Compound; Space group; Case; Theory; Defect formation enthalpy ΔHf [eV]
Mo1 N2 Ta1; P3m1; neutral antisite molybdenum on the tantalum sublattice (site 1 of 2), 32 atoms per supercell, pure elements as reference; PBEsol; 0.9